Simulation summary

Mn<sub>2</sub>La<sub>4</sub>Ca<sub>2</sub>ON (space group I4/mmm) / TPSS (remark: doubtful: it includes the strain energy of another functional's geometry) / E<sub>f</sub>: -0.64 eV atom⁻¹